First-principles data

Within rev-vdW-DF2, atomic S on the Ru(10-10) surface (1.4 S atoms/nm², most stable site) is found to have a Δz of S from the topmost clean-surface atoms (positive outward) of 1.22 angstrom, a S–Ru NN distance of 2.35 angstrom and a Bader charge on S of -0.45 e.
Within rev-vdW-DF2, substitutional S at the Si site 2.1 Å below the Sc-terminated ScSi(010) surface (axes c < a < b) (remark: run without spin, though it may be magnetic) is found to have a Δz of S from the topmost clean-surface atoms (positive outward) of -2.43 angstrom, a S off-centering distance of 0.36 angstrom, a S–Sc NN distance of 2.48 angstrom, a S–Si NN distance of 2.99 angstrom, a Bader charge on S of -1.45 e and a maximum relaxation distance of any host atom of 0.27 angstrom.